compound & space group & system & method & remark & ω$_{max}$(Γ) [cm-1] \\
\hline
LaLuO$_{3}$ & Pnma & uniaxially strained by -2% along [100] & r2SCAN meta-GGA & without LO-TO splitting & 647 \\